At the r²SCAN+rVV10 level, a surface Ir atom (bonded to 9 Ir, and to Cl and Ti of the adsorbate; 0.1 Å above the adsorbate-free surface's top heavy atom) beside the adsorbed product of the step TiCl3* → TiCl2* + Cl* (earlier: TiCl4 dissociates at its bond to Cl) on bare Ir(111) slab (0.98 nm⁻² coverage) (remark: the product may have lower forms) shows a shortest bond length Ir-Ir of 2.68 Å, a longest bond length Ir-Ir of 2.78 Å, a bond length Ir-Cl (to the adsorbate) of 2.53 Å and a bond length Ir-Ti (to the adsorbate) of 2.94 Å.